DFT-r2SCAN gives RuP3 (P-1) a static dielectric constant ε0 of 21.
r2SCAN+U predicts that VBaCsF6 (Imma) (remark: has imaginary modes) has a minimum phonon frequency (negative if imaginary) of -38 1/cm, an ω_max of 590 1/cm and a highest LO phonon frequency at Γ of 586 1/cm.